Computed values

Calculations on Ge₂BiSbSe₆ [R3] with DFT (LDA) (remark: doubtful: it includes the strain energy of another functional's geometry) yield an energy of mixing from GeBiSe3 and GeSbSe3 in the R-3 structure of 0.027 meV/atom.